First-principles data

splitting of surface-bound Ta(NH₂)Cl into surface-bound TaCl and NH₂ on the nitrogen-terminated (10-11) face of the epsilon phase of TaN by rev-vdW-DF2 -> tantalum-nitrogen distance in the activated complex (bond being broken) 3.12 Å, abs(ν_imag) at the TS, rigid slab 113 cm-1, net Bader charge of the adsorbate at the transition state 0.23 e, E_ZPE(TS) − E_ZPE(IS) -0.03 eV